Computed values

At the r²SCAN level, an O atom (bonded to 2 In and 2 Zn; 3.17 Å from the defect) at interstitial H (charge +1; as a hydroxyl; nearest metals Ga at 2.5 Å, In at 2.7 Å, In at 2.8 Å, Ga at 3.1 Å and In at 3.1 Å) in InGaZnO$_4$ in the amorphous phase (remark: not checked against measurements; a learned potential made the glass; without the cell's charged background, about 0.2 eV higher per unit of positive charge; with the core hole its sign may differ) shows an initial-state O 1s binding energy relative to the average for oxygen in the defect-free film of 0.48 eV and an initial-state O 1s core-level binding energy shift relative to the same atom in the defect-free structure of 0.08 eV. According to rev-vdW-DF2//r2SCAN+rVV10, the etch step (*O)SiF3 + PF5(g) → *OPF4 + SiF4(g) (PF5 breaking the last Si-O back bond; once the site has reacted with 2 HF) on amorphous SiO$_2$ slab terminated with OH at an areal density of 4.1 nm⁻² (at the Si that starts bonded to F at 1.56, F at 1.57, F at 1.57 and O at 1.60 Å, whose 1.60 Å bond breaks, 1.45 nm² cell) (remark: r2SCAN+rVV10 missed its lab check on barriers; one patch of a glass that a learned potential made; one site of one small amorphous model; the surface is metastable, as it has a lower form) has a ΔE‡ relative to the adsorbed reactants of 1.29 eV, an E(TS) − E(separated reactants) of 0.95 eV, a transition-state energy relative to the adsorbed products of 1.07 eV and a ΔE$_{overall}$ (maximum of later-state minus earlier-state energy, incl. desorption) of 1.29 eV.